Calculated properties

With r²SCAN, we obtain for TaSn (space group F-43m) a density of 7.991 g/cm³, an average nearest-neighbor distance of 2.724 Å, a cell parameter a of 6.292 Å and a mean bond length between the Sn site and its 4 nearest neighbours of 2.724 Å.
Calculations on Z phase (CrNbN) (uniaxial [110] strain of +1%, laterally clamped) with r²SCAN yield a D(E) averaged from about 0.2 eV below to about 0.2 eV above EF of 0.372 states/eV per atom, an energy relative to the unstrained structure of 2.250 meV atom⁻¹ and a longitudinal stress in uniaxial tension (+) or compression (−) of 6.614 GPa.